Simulation summary

InGaZnO4 (amorphous, low density, 5.53 g/cm³), Ga atom (neighbours O at 1.83, 1.83, 1.84 and 1.85 Å; nearest metal In at 3.04 Å; 4.77 Å from the defect) at an O vacancy (charge +1; the missing O was bonded to 1 Ga and 2 Zn; nearest metals Ga at 1.6 Å, Zn at 1.9 Å, Ga at 3.0 Å, Zn at 3.2 Å and Ga at 3.7 Å)
functional: LAK on r2SCAN geometries
remark: a learned potential made the glass; this form is never the stable one in HSE06
net s spin on the atom (in its PAW sphere): 0.001 electrons
net p spin on the atom (in its PAW sphere): 0.001 electrons
net d spin on the atom (in its PAW sphere): 0.001 electrons

a-InGaZnO (In:Ga:Zn = 1:2:1), O atom (neighbours Ga at 1.84 Å (which has 3 O), Zn at 2.11 Å (5 O), In at 2.17 Å (5 O), In at 2.35 Å (5 O); 2.35 Å from the defect) at an O vacancy (charge +1; the missing O was bonded to 1 In, 2 Ga and 1 Zn; nearest metals Ga at 1.9 Å, Zn at 2.0 Å, In at 2.3 Å, Ga at 2.5 Å and Ga at 3.1 Å)
functional: LAK on r2SCAN geometries
remark: a learned potential made the glass; this form is never the stable one in HSE06
net s spin on the atom (in its PAW sphere): 0.007 electrons
net p spin on the atom (in its PAW sphere): 0.076 electrons